Simulation summary

In2RuO5 (No. 1) by r2SCAN meta-GGA -> net magnetic moment μ 0.00 μB/atom
Gd2RuO5 (No. 12) by r2SCAN meta-GGA (remark: the magnetic order is undecided) -> net magnetic moment μ 0.00 μB/atom
ThMo2Tc3O14 (No. 166) by r2SCAN+U -> bulk modulus K 107 GPa
HfZr2C (No. 70) by r2SCAN meta-GGA -> average volume per atom 19.0 A^3/atom
Zr3CoZn (No. 99) by r2SCAN meta-GGA (remark: the magnetic order is undecided) -> net magnetic moment μ 0.09 μB/atom
PrEuTiO4 (P21) by r2SCAN+U (remark: 4f levels left out) -> calculated direct gap Eg^dir 0.15 eV
V2O5 (No. 5) by HSE06 hybrid DFT -> calculated E_gap 2.41 eV; vs experiment: V2O5 (Pmmn): band gap = 2.23 eV
CaBiFeO4 (No. 61) by r2SCAN+U -> net magnetic moment μ 0.00 μB/atom
Ag6Au2Te3S (No. 5) by r2SCAN+rVV10 -> energy relative to the most stable decomposition products 13 meV per atom
BiAl3Te3 (No. 20) by r2SCAN+rVV10 -> formation energy per atom -0.36 eV per atom
niningerite (MgS) by DD-RSH-CAM -> calculated E_gap 4.45 eV
Pb9TiO11 (No. 75) by HSE06, with r2SCAN's spin-orbit correction -> calculated band gap Eg in the photovoltaic cell 2.29 eV
elpasolite Cs2NaInCl6 by HSEsol -> net magnetic moment μ 0.00 μB/atom
Mn3CoP3 (No. 6) by r2SCAN+rVV10 -> crystal density 6.06 g cm⁻³, energy relative to the most stable decomposition products 48 meV per atom, cohesive energy (E_coh) 4.29 eV per atom, total DOS at the Fermi energy 0.36 per eV per atom
PbHg2F6 (No. 150) by r2SCAN meta-GGA -> crystal density 9.35 g cm⁻³, energy relative to the most stable decomposition products 20 meV per atom, cohesive energy (E_coh) 2.92 eV per atom
Y2ZnRuO6 (No. 57) by r2SCAN meta-GGA -> formation energy per atom -2.60 eV per atom